DFT results

formula & space group & functional & heat of formation [eV atom⁻¹] \\
\hline
GeSb$_{3}$Se$_{6}$ & R3, #146 & r²SCAN & -0.19 \\